Task: estimate the r2SCANh result for Cd15Be4InS20 (P1).
Answer: magnetic moment 0.00 μB per atom

Q: What does HSE06+D3 give for In(OH)S (Cmc21)?
A: The volume is 13.9 Å³ per atom.

Q: What does HSE06 give for NbSbO5 (P-1)?
A: The theoretical least direct gap is 4.28 eV.

Task: estimate the r²SCAN result for a neutral O vacancy in Mg2IrO4 (Imma) (O-rich).
Answer: formation energy 3.86 eV

Q: What does r²SCAN give for a (10-11)-oriented surface of ScReC2 (P63/mmc)?
A: The surface energy is 2.97 J/m².

Task: estimate the r2SCANh result for OsW7Sb16O48 (P1).
Answer: theoretical band gap 1.66 eV

Q: What does the study of a defect (r2SCAN+rVV10, against HSE06's band edges) give for H(i) in palladium disulfide (PdS2) (P21/c)?
A: The defect's formation energy in mid-gap, under the growth that favours it is 1.45 eV.

Q: What does r²SCAN give for metallic rhodium (Rh) (Amm2)?
A: The formation energy is 0.07 eV per atom.